DFT results

When a neutral indium vacancy (next to 2 In and 4 Sb) in tetragonal In₆AsSb₅ [P4mm, tetragonal] (24 atoms/cell) is calculated with LDA, the N(E) within ~0.4 eV of EF is 0.414 states/eV per atom.

When aluminum-site indium in orthorhombic intermetallic AuAl [Cmcm, orthorhombic] (substitution level 1/12) is calculated with rev-vdW-DF2 (remark: doubtful: it includes the strain energy of another functional's geometry), the substitution energy is 0.62 eV.

When P substituting for S (next to 2 Hg and 4 Mg) in Mg3HgS4 [Cmmm] (1 in 16) is calculated with r2SCAN+D4 (remark: doubtful: it includes the strain energy of another functional's geometry), the substitution energy is 2.66 eV.

When orthorhombic niobium palladium silicide (NbPdSi) [Pnma, orthorhombic] is calculated with optB88-vdW (remark: doubtful: it includes the strain energy of another functional's geometry), the formation energy per atom is -0.57 eV atom⁻¹.

When the (100) surface of SmScSi [I4/mmm] (8.5 Å film) is calculated with PBEsol, the N(E) within ~0.2 eV of EF is 3.638 states/eV per atom, the spin polarisation of the electronic states near the Fermi level is 89.27 % and the maximum spin magnetic moment on a single atom is 5.713 μB.

We ran HSE03 on BaSrLa2Co4O10 [I4/mmm] (remark: doubtful: the run may have ended in a false, metastable or unconverged electronic or spin state) and found that its magnetic moment per atom is 0.56 μ_B/atom.

When TiMo2RuN4 [P-3m1] is calculated with PBEsol, the lowest zone-center optical phonon frequency (negative if imaginary) is 65.61 cm^-1.

We ran PBEsol on copper-site silver in monoclinic intermetallic Sr₃Au₄Cu₂ [C2/m, monoclinic] (substitution level 1/6) and found that its substitution energy is -0.17 eV.

We ran r2SCAN on monoclinic intermetallic MoWPt₂ [C2/m, monoclinic] and found that its mass density is 18.25 g/cm³, its average nearest-neighbor distance ⟨dNN⟩ is 2.738 Å, its unit cell dimension a is 8.971 Å, its b lattice parameter is 5.476 Å, its lattice parameter c is 6.690 Å and its conventional unit-cell parameter β is 132.1 °.

When the (100) facet of monoclinic lanthanum platinum germanide (LaPtGe₃) [P2/m, monoclinic] (8.5 Å slab) is calculated with HISS (remark: doubtful: it includes the strain energy of another functional's geometry), the surface formation energy is 1.15 J m-2.

We ran MACE-MPA-0 (machine-learned potential) on Ta3NbRu2 [Amm2] and found that its K0 is 263 GPa.

When rhombohedral intermetallic Ru₆NiAl₇ [R-3, rhombohedral] is calculated with PBEsol, the N(E) within ~0.4 eV of EF is 0.692 states/eV per atom.

We ran BLYP on silicon-site gallium (8-fold site) in orthorhombic vanadium nickel silicide (V₃Ni₄Si₄) [Immm, orthorhombic] (substitution level 1/12) (remark: doubtful: it includes the strain energy of another functional's geometry) and found that its substitution energy is 0.72 eV.

We ran PBEsol on monoclinic NaCu₃ZrTeSeS₂ [Cm, monoclinic] (remark: doubtful: the cell and its end members may not have kept one structure) and found that its ΔE_mix vs. Cmm2 NaCu₃ZrSe₂S₂ and Cmm2 NaCu₃ZrTe₂S₂ is -10.40 meV/atom.

We ran PET-MAD-S 1.6 (machine-learned potential) on titanium-site cadmium in tetragonal barium titanium oxide (Ba₃Ti₂O₆) [I4/mmm, tetragonal] (substitution level 1/6) and found that its substitution energy is 2.66 eV.

When monoclinic intermetallic ScPd₆Ga₂(110) surface [C2/m, monoclinic] (7.7 Å slab) is calculated with r2SCAN+D3(BJ), the calculated band gap is 0.00 eV.

We ran PBEsol on the (010) facet of orthorhombic cesium rubidium thallium antimonide (CsRbTlSb) [Imm2, orthorhombic] (9.3 Å slab) (remark: doubtful: the gap is so narrow that the bands may be crossed or inverted) and found that its calculated Eg^dir is 0.428 eV.

When Sn substituting for Sb (next to 1 Au, 2 Pt and 1 Sb) in Pt3AuSb8 [R-3] (1 in 16) is calculated with HSE06, the N(E) within ~0.4 eV of EF is 0.198 states/eV per atom.

When a 2D form of rhombohedral CaGe₂P₂ [R-3m, rhombohedral] (layer number N = 1) is calculated with HSE06, the electron affinity (EA) is 3.60 eV.

When silicon-site tin (site 2 of 2) in trigonal palladium silicide [P31m, trigonal] (substitution level 1/9) is calculated with r2SCAN, the N(E) within ~0.4 eV of EF is 0.206 states/eV per atom.

When monoclinic Sn₂SSe₃ [P2/m, monoclinic] is calculated with r2SCAN+D3(BJ), the unit cell dimension a is 6.549 Å, the b lattice parameter is 3.786 Å, the lattice parameter c is 12.32 Å, the mass density is 5.504 g/cm³, the average nearest-neighbor distance ⟨dNN⟩ is 2.649 Å and the conventional unit-cell parameter β is 90.28 °.

When monoclinic intermetallic SrCa₃Au₂Zn₆ [Pm, monoclinic] is calculated with r2SCAN, the V/N is 21.6 Å3/atom.

We ran SevenNet-0 (machine-learned potential) on tetragonal intermetallic Zr₅VRu₄ [P4/mmm, tetragonal] (remark: not the ground state) and found that its C44 is 21.98 GPa, its Poisson's ratio (Hill) is 0.427, its longitudinal sound velocity vl (polycrystalline) is 4.897 km s⁻¹, its transverse elastic wave velocity in the polycrystal is 1.751 km s⁻¹ and its elastic-constant Debye temperature TD is 227.3 K.

When a neutral tin vacancy (7-fold site) in cubic intermetallic Ni₃Sn₇ [Im-3m, cubic] (40 atoms/cell) is calculated with rev-vdW-DF2 (remark: doubtful), the N(E) within ~0.4 eV of EF is 0.559 states/eV per atom.